monoclinic NiZrHf2Si4 [Pm] by r2SCAN meta-GGA => mean bond length between the Zr site and its 8 nearest neighbours 2.830 Å
monoclinic ZrSeTe [Pm] by PBE+D3(BJ) => mean bond length between the Zr site and its 8 nearest neighbours 3.031 Å